Simulation summary

According to r²SCAN, Ti6Ge2Si in P-62m has a plasma frequency of 2.65 eV, a rms Fermi velocity of 3.09 ×10⁵ m/s, a resistivity times mean free path of 21.9 ×10⁻¹⁶ Ω m², a lowest plasma frequency of 1.67 eV, a highest plasma frequency of 3.94 eV and a resistivity times mean free path along best axis of 9.59 ×10⁻¹⁶ Ω m².